Calculated properties

Within r²SCAN, Zn3Pt2RhZr2Y (Amm2) is found to have a first-neighbor distance r(Rh–Zn) of 2.55 Å, a first-neighbor distance r(Pt–Zn) of 2.63 Å, a first-neighbor distance r(Zr–Pt) of 2.81 Å and a first-neighbor distance r(Y–Pt) of 2.90 Å.
ZnFe14Si (P4/mmm) was studied in r²SCAN, where its shortest Fe–Fe distance equals 2.46 Å, its first-neighbor distance r(Fe–Si) equals 2.48 Å and its first-neighbor distance r(Fe–Zn) equals 2.50 Å.
Rh12RuMn3 (P4/mmm) was studied in r²SCAN, where its shortest Rh–Rh distance equals 2.67 Å, its first-neighbor distance r(Ru–Rh) equals 2.67 Å and its first-neighbor distance r(Mn–Rh) equals 2.68 Å.
C11H9N5O (P2_1) was studied in r2SCAN+rVV10, where its first-neighbor distance r(H–N) equals 1.05 Å, its first-neighbor distance r(C–H) equals 1.08 Å, its first-neighbor distance r(C–O) equals 1.23 Å, its first-neighbor distance r(C–N) equals 1.30 Å and its shortest C–C distance equals 1.39 Å.